First-principles data

Task: estimate the r2SCAN+rVV10 result for polar orthorhombic (Pca21) HfO2 with Y on 6.25% of the cation sites and compensating vacancies on 1.56% of the O sites (epitaxially strained to the (111) plane of the polar phase at +2% biaxial strain, in its own lowest-energy orientation, single Hf30Y2O63 SQS).
Answer: average Bader charge of Y 2.24 e, average Bader charge of Hf 2.73 e and average Bader charge of O -1.37 e